DFT results

SnRh2Ge in P21, monoclinic; r2SCAN; bulk modulus 125 GPa